DFT results

When YCuAs2 in P4/nmm, tetragonal is calculated with PET-OMAD-S (machine-learned potential), the G_H is 41.85 GPa, the Young's modulus (Voigt–Reuss–Hill average) is 109.3 GPa, the c11 is 171.7 GPa, the c12 is 62.90 GPa, the c13 is 60.38 GPa and the c33 is 140.0 GPa.